Compound, System, Theory, Remark, Result
amorphous oxide of In and Zn in the atomic ratio 1:5, "O atom (neighbours Zn at 1.98 Å (which has 4 O), Zn at 2.00 Å (4 O), In at 2.08 Å (5 O), In at 2.29 Å (6 O)), defect-free, quenched sample 5, 1 eV broadening, energy scale calibrated to ZnO's measured peak", r2SCAN with a full core hole, such values missed their lab check; a learned potential made the glass, oxygen K-edge XAS onset (0.25 Mb cross-section threshold) 531.74 eV; absorption-weighted mean photon energy ⟨E⟩ at the O K edge from 528 to 548 eV 538.37 eV; photon energy of the 1st of 2 absorption maxima at the oxygen K edge 533.8 eV; photon energy of O K-edge absorption peak 2 of 2 537.2 eV
amorphous Ga-Zn oxide (Ga:Zn = 2:1), "O atom (neighbours Ga at 1.86 Å (which has 4 O), Ga at 1.90 Å (4 O), Zn at 2.08 Å (4 O), Zn at 2.11 Å (4 O)), defect-free, quenched sample 2, 1 eV broadening, energy scale calibrated to ZnO's measured peak", r2SCAN with a full core hole, such values missed their lab check; a learned potential made the glass, oxygen K-edge XAS onset (0.25 Mb cross-section threshold) 532.98 eV; absorption-weighted mean photon energy ⟨E⟩ at the O K edge from 528 to 548 eV 538.92 eV; photon energy of the 1st of 3 absorption maxima at the oxygen K edge 534.5 eV; photon energy of O K-edge absorption peak 2 of 3 537.0 eV; photon energy at the 3rd of 3 O K-edge absorption maxima 545.5 eV